First-principles data

evGW0 from r²SCAN predicts that PtSi3P2 (P1) has a least direct gap by evGW0 of 1.77 eV. a learned potential, on slabs that it relaxed and DFT didn't predicts that Cd2Sn2As3N (C2) (face: (1 1 0)) has a mean surface energy of the equilibrium shape, from slabs that a learned potential relaxed and DFT didn't of 0.80 J/m², a share of the equilibrium shape on its main form of face, from slabs that a learned potential relaxed and DFT didn't of 17 %, a flatness of the equilibrium shape, from slabs that a learned potential relaxed and DFT didn't of 1.072, an elongation of the equilibrium shape, from slabs that a learned potential relaxed and DFT didn't of 1, a sphericity of the equilibrium shape, from slabs that a learned potential relaxed and DFT didn't of 0.96 and a share of the equilibrium shape on {110}, from slabs that a learned potential relaxed and DFT didn't of 16 %.